Computed values

| crystal | case | method | remark | result |
|---|---|---|---|---|
| amorphous Ga2O3 | Ga atom (bonded to 5 O; 3.61 Å from the defect) at an O vacancy holding one H (charge +1; as H on metal; the missing O was bonded to 3 Ga; nearest metals Ga at 1.8 Å, Ga at 2.2 Å, Ga at 2.3 Å, Ga at 3.1 Å and Ga at 3.6 Å) | r2SCAN | such values missed their lab check; a learned potential made the glass; the sign means little, as η is near 1 | gallium-71 quadrupolar coupling C_Q 6.0 MHz; asymmetry η_Q of the quadrupole coupling tensor 0.96 |
| the reaction CH3OH* → CH2OH* + H* on Ir(111) precovered with 1.9 (MeCp) per nm² | 1.61 nm² cell | harmonic transition-state theory on rev-vdW-DF2 | this method missed its lab check on clean surfaces' barriers; any barrier to entering the layer is left out | log10(s_r) at 300 °C, with s_r the reactive sticking coefficient without blocking by the layer -4.9 |